First-principles data

We ran r2SCAN on Ag1 In2 Na1 S2 Te2 (C2, monoclinic) and found that its enthalpy of formation is -0.7 eV atom⁻¹.